Computed values

formula  experiment  functional  PBEsol-calculated K$_{Reuss}$ at room temperature [GPa]
L10 titanium monoaluminide  TiAl (γ, P4/mmm): bulk modulus = 111 GPa  PBEsol, Reuss's bound at 300 K  116